Simulation summary

Crystal & Space group & System & Theory & Remark & Result & experiment \\
\hline
NiPt & Amm2 & +1% [001] uniaxial strain & DFT (r2SCAN) & - & cell volume per atom 13.3 A^3/atom & - \\
C$_{2}$Ti$_{3}$ & R-3m & at 5 GPa & SG4 & - & cell volume per atom 11.4 A^3/atom & - \\
CaO$_{4}$Sr$_{3}$ & Cmmm & - & DFT (PBEsol) & doubtful & conduction-band effective mass 0.52 m0 & - \\
CuInMgNi & F-43m & - & rSCAN & - & formation enthalpy -0.15 eV per atom & - \\
MnPd$_{4}$Pt & C2/m & ε$_{biax}$ = +2% in the (001) plane & PBEsol+DMFT & - & maximum long-time d-shell magnetic moment in the paramagnetic phase 4.105 μB; maximum instantaneous local moment of a d shell 4.181 μB & - \\
aluminum selenide & I4$_{1}$md & - & hybrid DFT (HSE06) & - & c$_{33}$ 46.23 GPa; c$_{44}$ 19.28 GPa; Voigt-Reuss-Hill Poisson ratio ν$_{VRH}$ 0.241; polycrystalline longitudinal sound velocity 3.827 km s⁻¹; transverse acoustic velocity v$_{T}$ in polycrystalline form 2.234 km s⁻¹; elastic Debye temperature θ$_{D}$ 243.3 K & - \\
cubic double perovskite UZnBa2O6 & - & - & DFT (r2SCAN) & doubtful & hole effective mass m$_{h}$* harmonically averaged over directions 1.359 m0 & - \\
MgO$_{12}$V$_{5}$ & C2 & - & DFT (PBEsol) & - & formation enthalpy -2.43 eV per atom & - \\
GaAl2As3 & P3m1 & - & TPSSh & - & calculated E$_{gap}$ 1.88 eV & - \\
AlCu & P-6m2 & - & PET-OMat-S (machine-learned potential) & - & formation enthalpy -0.05 eV per atom & AlCu (η2, C2/m): formation enthalpy = -39.9 kJ/mol, or -0.207 eV/atom \\
orthorhombic-II hafnium oxide & - & under biaxial strain of +3% in the (001) plane, other dimensions fixed & mTASK & - & hole effective mass m$_{h}$* harmonically averaged over directions 0.958 m0 & - \\
Al2PAs & P-3m1 & - & PET-OMat-S (machine-learned potential) & - & polycrystalline shear modulus in the Voigt-Reuss-Hill approximation 28.79 GPa; Young's modulus (Voigt–Reuss–Hill average) 77.39 GPa; c$_{11}$ 133.0 GPa; c$_{12}$ 60.45 GPa; c$_{13}$ 55.08 GPa; c$_{33}$ 137.0 GPa & - \\
D022 NbPd3 & I4/mmm & +2.4% biaxial strain in the (001) plane, other dimensions held & SCAN & - & density of states within about 0.2 eV of the Fermi energy 0.462 states/eV per atom; average Fermi velocity 4.590 10⁵ m/s; strain energy per atom 24.69 meV/atom; mean in-plane stress (negative in compression) 10.48 GPa & - \\
GaTl$_{2}$Zr & I4/mmm & - & PET-OMat-S (machine-learned potential) & - & formation enthalpy -0.03 eV per atom & - \\
AgCsO & I4/mmm & - & hybrid DFT (HSE06) & - & calculated smallest direct gap 2.716 eV; polycrystalline shear modulus in the Voigt-Reuss-Hill approximation 8.60 GPa; Young's modulus (Voigt–Reuss–Hill average) 22.95 GPa; c$_{11}$ 38.46 GPa; c$_{12}$ 15.40 GPa; c$_{13}$ 15.11 GPa & - \\
Hf$_{2}$P$_{2}$PdRu & I-42d & - & DFT (r2SCAN) & - & cell volume per atom 17.6 A^3/atom & - \\